Calculated properties

According to HSE06 (relaxed in HSE06) + transition-state theory with r²SCAN prefactors, V_O defect in amorphous InGaZnO4 with a low density of 5.24 g/cm³ (average of all samples) (remark: a learned potential made the glass; not checked against measurements) has a diffusion activation energy of the defect (charge state +2, 100–400 °C) of 1.67 eV.